PtRuF$_{6}$ (P312, #149), using the NiRuF$_{6}$ cell parameters
functional: r2SCAN
mean distance to the nearest neighbour: 1.973 Å
mean distance from the Pt site to its 6 nearest neighbours: 2.064 Å

LaYScAlO$_{6}$ (R3, #146)
functional: r2SCAN
remark: doubtful
mean electron mass: 2.02 m_e

KLaO2 (P63/mmc)
functional: SevenNet-l3i5 (machine-learned potential)
energy of formation: -2.67 eV/atom

Re2SSeTe2 (P3m1, #156), on the lattice of W2SSeTe2
functional: rev-vdW-DF2
density of states within about 0.2 eV of the Fermi level: 0.925 states/eV per atom

CsAuBr2I (I4/mmm)
functional: B1WC
calculated smallest direct gap: 1.438 eV

americium(IV) oxide (AmO$_{2}$) (I4$_{1}$/amd, #141)
functional: AM05+U
remark: doubtful
density of states within about 0.2 eV of the Fermi level: 0.133 states/eV per atom
spin polarisation near the Fermi level: 100 %

Pb$_{2}$Zn$_{6}$Se$_{4}$Te$_{3}$S (Fmm2, #42)
functional: HSE06
volume: 28.2 Å³/atom

ScCl3 (P21/c), at 8 GPa
functional: LDA
mean electron mass: 2.20 m_e

YFeB (P4/nmm, #129), at 8 GPa
functional: r²SCAN+SOC
density of states within about 0.2 eV of the Fermi level: 0.681 states/eV per atom
largest spin moment on one atom: 1.235 μB
largest orbital moment on one atom, in size: 0.027 μB

C2H12F6N6Ti (C2/m), at 8 GPa
functional: PET-OMat-S+D3(BJ) (machine-learned potential)
remark: without LO-TO splitting
top optical phonon: 3611 cm-1

CoPd$_{2}$IrGe$_{8}$ (C2, #5), at 6 GPa
functional: r2SCAN
lattice constant a: 5.807 Å
lattice constant b: 11.22 Å
lattice constant c: 5.745 Å
density: 9.270 g/cm³
mean distance to the nearest neighbour: 2.479 Å
shortest distance from Ir to its first shell of neighbours: 2.543 Å

In4N3P (Cm)
functional: r2SCAN
lattice constant a: 12.01 Å
lattice constant b: 7.387 Å
lattice constant c: 8.788 Å
density: 6.194 g/cm³
mean distance to the nearest neighbour: 2.219 Å
β of the conventional cell: 132.9 °